H_i near the a-Al2O3/a-Si3N4 interface, d = 0.5 Å from interface 2 into a-Al2O3, bonding: 1 O (q = +1), 2 Al (q = -1) by TASK (remark: one site in one model; shallow levels aren't counted; its depth differs with its charge) -> stable charge state at the VBM of amorphous Si3N4 1 e, stable charge state with the Fermi level at the conduction band minimum of a-Si3N4 -1 e